Simulation summary

[DFT-r2SCAN] Sc3Al3P2O6 [C2/m, monoclinic]: electron band mass = 1.90 m0
[optB86b-vdW] Ba4AsBr2Cl3 [Imm2]: electron band mass = 0.50 m0
[SCAN+rVV10] Li2RhO2F [P-3m1, trigonal]: electron band mass = 1.34 m0
[DFT-PBEsol] Ag4TiTe4 [I-42m]: electron band mass = 0.99 m0
[DFT-PBEsol] BeZn4S5 [R3m, rhombohedral]: electron band mass = 0.20 m0
[mBJ] AlB2N2P [I-4m2, tetragonal]: electron band mass = 0.41 m0
[rev-vdW-DF2] Al2BNP2 [Cm, monoclinic]: electron band mass = 0.32 m0
[DFT (LDA)] Ca2PdO4 [Cmmm, orthorhombic]: electron band mass = 1.17 m0
[DFT-HSE06] Zn3SeTe2 [Imm2, orthorhombic]: electron band mass = 0.12 m0
[HLE17] In2SeBr4 [I4/mmm]: electron band mass = 1.00 m0
[rVV10] LuBr2Cl [P1, triclinic] (remark: doubtful): electron band mass = 1.37 m0
[DFT-r2SCAN] K2PdF3Br [Amm2, orthorhombic] (remark: doubtful): electron band mass = 1.26 m0
[DFT-PBEsol] KIrSe2 [R3m, rhombohedral]: electron band mass = 0.33 m0
[DFT-r2SCAN] CsBeBrCl2 [Cc, monoclinic]: electron band mass = 0.42 m0
[r²SCAN-L] BeHgCd2S4 [R3m]: electron band mass = 0.15 m0
[DFT-r2SCAN] CsRbLi2Mg2O4 [Cm, monoclinic]: electron band mass = 0.43 m0
[DFT-r2SCAN] In4Ga2P3As3 [P3m1, trigonal]: electron band mass = 0.05 m0
[r²SCAN+D3(BJ)] HfRuI2Br4 [C2/m, monoclinic] (remark: doubtful): electron band mass = 0.73 m0
[DFT-r2SCAN] Li2CdSiSe2Te2 [Fmm2] (remark: doubtful): electron band mass = 0.27 m0
[DFT (LDA)] MgLu2HfO6 [R-3, rhombohedral]: electron band mass = 0.48 m0
[DFT-HSE06] Ba3PdO4 [I4/mmm, tetragonal] (remark: doubtful): electron band mass = 1.01 m0
[DFT-r2SCAN] CsH2PO3S [Cm]: electron band mass = 0.43 m0
[r²SCAN+D3(BJ)-ATM] Sc4O4I3Br [Cm, monoclinic]: electron band mass = 1.77 m0
[optB88-vdW] CdPbC4N4S4 [C2, monoclinic]: electron band mass = 1.34 m0